With rev-vdW-DF2, we obtain for SiH2I2 on p(2×2)-O/Ru(0001), 0.25 ML O in hcp hollows (molecular adsorbate, areal density 0.99 nm⁻²) (remark: not checked against measurements; at best metastable, as a reacted form is lower in r2SCAN+rVV10) an E_ad (negative values indicate attraction to the surface) of -1.20 eV.
Calculations on GeH4 on amorphous SiO2 with 4.1 OH/nm² (molecular adsorbate, areal density 0.69 nm⁻²) with ωB97M-V//r2SCAN+rVV10 (remark: the same calculation in r2SCAN+rVV10 missed its lab check; one small patch, and a learned potential made the glass; the surface is metastable, as it has a lower form) yield an E_ad (negative values indicate attraction to the surface) of -0.37 eV.